First-principles data

## L12 ScIr3 (space group Pm-3m)
DFT (PBE) results
wavenumber of the lowest-lying optical phonon at the Brillouin zone centre (negative if imaginary): 119.1 cm^-1

## MgZn (space group Fd-3m)
DFT (r2SCAN) results
wavenumber of the lowest-lying optical phonon at the Brillouin zone centre (negative if imaginary): 107.5 cm^-1

## KLuS2 (space group R-3m)
DFT (PBE) results
wavenumber of the lowest-lying optical phonon at the Brillouin zone centre (negative if imaginary): 93.87 cm^-1
orientationally averaged electronic relative permittivity ε_r,∞: 4.873
polarization-averaged long-wavelength refractive index: 2.208
extraordinary minus ordinary refractive index: -0.294

## CaCeFe2O6 (space group R32)
CHGNet 0.3.0 (machine-learned potential) results
wavenumber of the lowest-lying optical phonon at the Brillouin zone centre (negative if imaginary): -105.6 cm^-1

## rutile TiO2 (space group P4_2/mnm), +1% (001) biaxial strain
r2SCAN+D3(BJ) results
wavenumber of the lowest-lying optical phonon at the Brillouin zone centre (negative if imaginary): 67.63 cm^-1
orientationally averaged electronic relative permittivity ε_r,∞: 6.950
polarization-averaged long-wavelength refractive index: 2.636
extraordinary minus ordinary refractive index: 0.250
lab value: unstrained TiO2 (rutile, P42/mnm): electronic permittivity = 7 (single crystal, direction not clearly stated), refractive index = 2.616 (at 589 nm, lower of two principal indices), size of the birefringence = 0.287 (visible)

## CuO (space group P4_2/mmc)
PET-OMat-S (machine-learned potential) results
wavenumber of the lowest-lying optical phonon at the Brillouin zone centre (negative if imaginary): 165.8 cm^-1

## HgZnSe2 (space group P3m1)
DFT (PBEsol) results
wavenumber of the lowest-lying optical phonon at the Brillouin zone centre (negative if imaginary): 28.65 cm^-1

## InGaN2 (space group P3m1), ε_[0001] = +2.4%, uniaxial
GFN1-xTB (tight binding) results
wavenumber of the lowest-lying optical phonon at the Brillouin zone centre (negative if imaginary): 80.50 cm^-1

## ZrMoN2 (space group P-3m1)
PET-OMat-S (machine-learned potential) results
wavenumber of the lowest-lying optical phonon at the Brillouin zone centre (negative if imaginary): 144.6 cm^-1

## NbAlN2 (space group P-3m1), +2.4% (0001) biaxial strain
DFT (PBE) results
wavenumber of the lowest-lying optical phonon at the Brillouin zone centre (negative if imaginary): 181.0 cm^-1

## γ-InSe (space group R3m)
DFT (LDA) results
wavenumber of the lowest-lying optical phonon at the Brillouin zone centre (negative if imaginary): 39.24 cm^-1

## half-Heusler LuNiBi, -1.5% (001) biaxial strain
DFT (r2SCAN) results
wavenumber of the lowest-lying optical phonon at the Brillouin zone centre (negative if imaginary): 129.4 cm^-1

## ScAl5N6 (space group R3)
SevenNet-l3i5+D3(BJ) (machine-learned potential) results
wavenumber of the lowest-lying optical phonon at the Brillouin zone centre (negative if imaginary): 181.4 cm^-1

## KTlCl2 (space group P-3m1), constrained to the KTlBr2 lattice
DFT (r2SCAN) results
wavenumber of the lowest-lying optical phonon at the Brillouin zone centre (negative if imaginary): 14.93 cm^-1

## NiCuAl4 (space group P4/mmm)
SevenNet-l3i5 (machine-learned potential) results
wavenumber of the lowest-lying optical phonon at the Brillouin zone centre (negative if imaginary): 62.53 cm^-1

## β-Si3N4 (space group P63/m), +2.25% uniaxial strain along [0001]
WC results
wavenumber of the lowest-lying optical phonon at the Brillouin zone centre (negative if imaginary): 167.5 cm^-1